First-principles data

diamond (110) with a Be5Au overlayer by r2SCAN with HSE06 band edges (remark: this method failed its lab check) -> ΦBn 4.49 eV, ΦBp 0.81 eV
WC (10-10) deposited on LaVO4 (011) by r2SCAN+rVV10 (remark: this method failed a lab check: work of separation) -> separation work 0.62 J/m^2
SrZr0.25Sn0.75O3/KTaO3 on KTaO3(001) by a dielectric-dependent hybrid with spin–orbit coupling (remark: this method failed a lab check: barrier for electrons) -> ΔEc (KTaO3 relative to SrZr0.25Sn0.75O3) -1.349 eV
ZnSnP2 (110)/ZnSiAs2 (110) by r2SCAN+rVV10 with HSE06 band edges (remark: not checked against measurements) -> ΔEv (ZnSnP2 relative to ZnSiAs2) -0.22 eV, ΔEc (ZnSnP2 relative to ZnSiAs2) -0.19 eV
CaGa4O7 (110) contacted by ZrTe (10-10) by r2SCAN+rVV10 with HSE06 band edges (remark: this method failed a lab check: a barrier's change between two metals on one substrate) -> ΦBn 1.76 eV, ΦBp 2.72 eV
Cr (110) bonded to Ti2N (110) by r2SCAN+rVV10 -> ideal work of separation (W_sep) 3.29 J/m^2, work of adhesion (capped at twice the metal surface energy) 3.29 J/m^2, contact angle 87 degrees, interlayer distance at the interface 1.83 Å
BAs (001) with a ScB2 overlayer by DFT (r2SCAN) -> interfacial energy γ 2.20 J/m^2
C2/m CuAl(001) on Im-3m V(100) by r2SCAN+rVV10 -> separation work 3.72 J/m^2, minimum interfacial distance 2.44 Å, work function of CuAl minus that of V 0.61 eV
amorphous Al0.5Zr0.5O1.5N0.17 on GaN by r2SCAN with hybrid band edges (remark: a learned potential made the glass) -> valence-edge offset (barrier for holes from GaN into Al0.5Zr0.5O1.5N0.17) 0.527 eV
LaCrO3 (001)/Xe (110) by r2SCAN+rVV10 with HSE06 band edges -> ΔEv (LaCrO3 relative to Xe) 1.84 eV, ΔEc (LaCrO3 relative to Xe) -0.72 eV
Zr3GeO8 (001) contacted by LaSn3 (100) by r2SCAN+rVV10 with HSE06 band edges (remark: this method failed a lab check: a barrier's change between two metals on one substrate) -> ΦBn 0.94 eV, ΦBp 4.78 eV
In (101)/monolayer WSe2 junction by r2SCAN+rVV10 with HSE06 band edges (remark: this method failed a lab check: a barrier's change between two contacts, against spectra) -> ΦBn 0.485 eV, ΦBp 1.265 eV
WS2 (0001) deposited on SnSe2 (0001) by r2SCAN+rVV10 -> separation work 0.26 J/m^2, minimum interfacial distance 3.49 Å, interfacial dipole energy -0.16 eV
IrGe (011) deposited on trigonal SiO2 (10-10) by r2SCAN+rVV10 -> minimum interfacial distance 1.78 Å
Ti5Si3 on BeTe(001) by r2SCAN with HSE06 band edges (remark: this method failed a lab check: a barrier's change between two contacts on one III–V crystal; this method failed a lab check: a barrier's change between two nitrides or other such compounds on Si or Ge) -> ΦBn 2.02 eV, ΦBp 0.39 eV
bilayer with Mo0.75W0.25Te2 on top of WS2 by r2SCAN+rVV10 with HSE06 band edges -> ΔEc (Mo0.75W0.25Te2 relative to WS2) 0.129 eV
CuAl2 (101) deposited on cubic La2O3 (110) by r2SCAN+rVV10 -> minimum interfacial distance 1.80 Å, interfacial dipole energy 3.63 eV
Ta2Se on GaN(10-10) by DFT (r2SCAN) -> interfacial energy γ 0.62 J/m^2
interface of AlGaSb (93.75% Al) with In0.625Ga0.375As0.4375Sb0.5625, (001) orientation, at the in-plane lattice constant of GaSb by HSE06 with spin–orbit coupling -> ΔEc (In0.625Ga0.375As0.4375Sb0.5625 relative to Al0.9375Ga0.0625Sb) -1.051 eV, ΔEv (Al0.9375Ga0.0625Sb relative to In0.625Ga0.375As0.4375Sb0.5625) -0.225 eV, calculated band gap of Al0.9375Ga0.0625Sb 1.423 eV, calculated band gap of In0.625Ga0.375As0.4375Sb0.5625 0.147 eV
Hf2Si on Ge(110) by r2SCAN with HSE06 band edges -> ΦBn 0.48 eV, ΦBp 0.18 eV
TeO2 (100) contacted by ScSe (100) by r2SCAN+rVV10 with HSE06 band edges (remark: this method failed a lab check: a barrier's change between two metals on one substrate) -> ΦBn 1.09 eV, ΦBp 3.04 eV
Ru(0001) on YPO4(100) (zircon structure) by r2SCAN+rVV10 (remark: this method failed a lab check: a work of adhesion's change between two substrates) -> ideal work of separation (W_sep) 1.01 J/m^2, work of adhesion (capped at twice the metal surface energy) 1.01 J/m^2, contact angle 134 degrees
Aea2 Si2CN4(100) on Fm-3m Au(111) by r2SCAN+rVV10 (remark: this method missed its lab check) -> high-frequency relative permittivity ε∞ of the film normal to the interface 2.90
crystalline Ir3V/amorphous HfSiO4 stack, interfacial oxygen 7 nm⁻² by r2SCAN with HSE06 band edges (remark: a learned potential made the glass; doubtful) -> ΦBp 2.778 eV
β-Ga2O3 (010) with a VIr overlayer by DFT (r2SCAN) -> interfacial energy γ 1.79 J/m^2
Pb on InGaAs2(001) by DFT (r2SCAN) -> interfacial energy γ 0.48 J/m^2
Si (100) with an YIr overlayer by DFT (r2SCAN) -> interfacial energy γ -0.29 J/m^2
R-3c Ga2O3(0001) on R-3m SnSb2Te4(0001) by r2SCAN+rVV10 with HSE06 band edges -> ΔEv (Ga2O3 relative to SnSb2Te4) -2.11 eV, ΔEc (Ga2O3 relative to SnSb2Te4) 2.30 eV
CsGeI3 (11-20) deposited on RbSmS2 (10-14) by r2SCAN+rVV10 -> separation work 0.17 J/m^2, minimum interfacial distance 3.32 Å, interfacial dipole energy 0.17 eV
Amm2 BaTiO3(010) on Pnma SrY2O4(001) by r2SCAN+rVV10 with HSE06 band edges -> ΔEv (BaTiO3 relative to SrY2O4) -0.11 eV, ΔEc (BaTiO3 relative to SrY2O4) -1.90 eV
TcSi3 on amorphous ZrO2 by DFT (r2SCAN) (remark: a learned potential made the glass; this method failed a lab check: effective work function on HfO₂) -> effective metal work function 3.881 eV
Os (0001) bonded to MgF2 (110) by r2SCAN+rVV10 with HSE06 band edges -> ΦBn 3.25 eV